Simulation summary

HfTe2 (Fd-3m)
functional: DFT (PBE)
mean atomic volume: 31.7 Å^3/atom